DFT results

Fe4Co, (100)-cut slab, slab thickness ca. 11 Å, Miller indices {211} in the underlying cubic lattice, Ru substitution at the outermost Fe positions | PBE | mean density of states in a window of roughly ±0.2 eV centred on EF 1.176 states/eV per atom | spin polarization near the Fermi level 2.45 % | largest local spin magnetic moment μ_spin 2.527 Bohr magnetons
(010)-oriented monoclinic PtPdTe4 surface (C2/m), 8.1 Å slab | LDA (remark: doubtful) | mean density of states in a window of roughly ±0.2 eV centred on EF 0.539 states/eV per atom
trigonal ZrSeTe (P3m1) | PBE+D3(BJ) | mean density of states in a window of roughly ±0.2 eV centred on EF 0.255 states/eV per atom | mean magnitude of the group velocity on the Fermi surface 4.216 10⁵ m/s
Zr3N2 (R-3c) | LDA | mean density of states in a window of roughly ±0.2 eV centred on EF 0.411 states/eV per atom